DFT results

Q: What does r²SCAN with a full core hole give for an O atom (neighbours Ga at 1.83 Å (which has 4 O), Ga at 1.85 Å (4 O), Ga at 1.86 Å (5 O); 2.79 Å from the defect) at an O vacancy (charge +2; the missing O was bonded to 2 Ga; nearest metals Ga at 2.5 Å, Ga at 2.9 Å, Ga at 3.2 Å, Ga at 3.4 Å and Ga at 3.6 Å) in a-Ga₂O₃ (remark: such values missed their lab check; a learned potential made the glass; includes a lasting rearrangement of the glass)?
A: The oxygen K-edge absorption threshold shift ΔE relative to the same atom in the absence of the defect is 0.27 eV and the defect-induced shift of the same atom's O K-edge absorption centroid is -0.23 eV.

Q: What does r²SCAN with half a core hole give for an O atom (neighbours Ga at 1.91 Å (which has 5 O), In at 2.06 Å (6 O), In at 2.18 Å (6 O), In at 2.32 Å (6 O); 2.36 Å from the defect) at an O vacancy (charge +2; the missing O was bonded to 3 In and 1 Zn; nearest metals In at 2.3 Å, In at 2.3 Å, Zn at 2.5 Å, In at 2.5 Å and Ga at 3.4 Å) in non-crystalline In–Ga–Zn oxide with [In]:[Ga]:[Zn] = 3:2:1 (remark: such values missed their lab check; a learned potential made the glass; includes a lasting rearrangement of the glass)?
A: The oxygen K-edge absorption threshold shift ΔE relative to the same atom in the absence of the defect is 0.00 eV and the defect-induced shift of the same atom's O K-edge absorption centroid is -0.23 eV.

Task: estimate the r²SCAN with a full core hole result for an O atom (of a hydroxyl; neighbours In at 2.11 Å (which has 5 O), In at 2.25 Å (5 O), In at 2.31 Å (6 O); H at 0.989 Å; 0.99 Å from the defect) at interstitial H (charge +1; as a hydroxyl; nearest metals In at 2.5 Å, In at 2.6 Å, Ga at 2.6 Å, In at 2.6 Å and In at 2.7 Å) in amorphous In-Ga-O with In:Ga = 2:1 (remark: such values missed their lab check; a learned potential made the glass).
Answer: oxygen K-edge absorption threshold shift ΔE relative to the same atom in the absence of the defect 2.19 eV and defect-induced shift of the same atom's O K-edge absorption centroid 0.78 eV

Q: What does LAK with a full core hole on r²SCAN geometries give for an O atom (neighbours Ga at 1.83 Å (which has 4 O), Ga at 1.87 Å (4 O), Ga at 2.02 Å (6 O); 3.39 Å from the defect) at an O vacancy (charge +2; the missing O was bonded to 1 In and 2 Ga; nearest metals Ga at 2.6 Å, In at 2.7 Å, Ga at 3.1 Å, Ga at 3.3 Å and Zn at 3.4 Å) in non-crystalline In–Ga–Zn oxide with [In]:[Ga]:[Zn] = 1:4:1 (remark: such values missed their lab check; a learned potential made the glass; includes a lasting rearrangement of the glass)?
A: The oxygen K-edge absorption threshold shift ΔE relative to the same atom in the absence of the defect is 0.10 eV and the defect-induced shift of the same atom's O K-edge absorption centroid is -0.10 eV.

Task: estimate the LAK with a full core hole on r²SCAN geometries result for an O atom (of a hydroxyl; neighbours Zn at 1.97 Å (which has 5 O), Zn at 2.07 Å (5 O), Zn at 2.09 Å (5 O); H at 0.970 Å; 0.97 Å from the defect) at interstitial H (charge +1; as a hydroxyl; nearest metals Zn at 2.4 Å, Zn at 2.4 Å, Zn at 2.5 Å, Zn at 2.7 Å and In at 2.7 Å) in amorphous In-Ga-Zn oxide (In:Ga:Zn = 1:1:4) (remark: such values missed their lab check; a learned potential made the glass).
Answer: oxygen K-edge absorption threshold shift ΔE relative to the same atom in the absence of the defect 1.91 eV and defect-induced shift of the same atom's O K-edge absorption centroid 0.76 eV

Task: estimate the LAK with a full core hole on r²SCAN geometries result for an O atom (neighbours In at 2.14 Å (which has 5 O), In at 2.17 Å (6 O), In at 2.19 Å (5 O), In at 2.25 Å (5 O); 2.91 Å from the defect) at an O vacancy (charge +2; the missing O was bonded to 2 In and 2 Zn; nearest metals Zn at 2.0 Å, In at 2.2 Å, Zn at 2.3 Å, In at 2.4 Å and In at 3.6 Å) in amorphous In-Zn-O with In:Zn = 2:1 (remark: such values missed their lab check; a learned potential made the glass; includes a lasting rearrangement of the glass).
Answer: oxygen K-edge absorption threshold shift ΔE relative to the same atom in the absence of the defect 0.00 eV and defect-induced shift of the same atom's O K-edge absorption centroid -0.13 eV

Q: What does r²SCAN with a full core hole give for an O atom (neighbours Zn at 1.98 Å (which has 4 O), In at 2.05 Å (4 O), In at 2.22 Å (6 O); 2.28 Å from the defect) at an O vacancy (charge +2; the missing O was bonded to 3 In and 1 Zn; nearest metals Zn at 2.1 Å, In at 2.2 Å, In at 2.4 Å, In at 2.6 Å and In at 3.5 Å) in non-crystalline In–Ga–Zn oxide with [In]:[Ga]:[Zn] = 2:1:3 (remark: such values missed their lab check; a learned potential made the glass; includes a lasting rearrangement of the glass)?
A: The oxygen K-edge absorption threshold shift ΔE relative to the same atom in the absence of the defect is -0.08 eV and the defect-induced shift of the same atom's O K-edge absorption centroid is -0.23 eV.

Q: What does LAK with a full core hole on r²SCAN geometries give for an O atom (of a hydroxyl; neighbours In at 2.23 Å (which has 6 O), In at 2.26 Å (5 O), In at 2.28 Å (5 O); H at 0.984 Å; 0.98 Å from the defect) at interstitial H (charge +1; as a hydroxyl; nearest metals In at 2.4 Å, In at 2.6 Å, Zn at 2.8 Å, In at 2.8 Å and In at 2.8 Å) in amorphous In-Zn oxide (In:Zn = 5:1) (remark: such values missed their lab check; a learned potential made the glass)?
A: The oxygen K-edge absorption threshold shift ΔE relative to the same atom in the absence of the defect is 2.31 eV and the defect-induced shift of the same atom's O K-edge absorption centroid is 1.06 eV.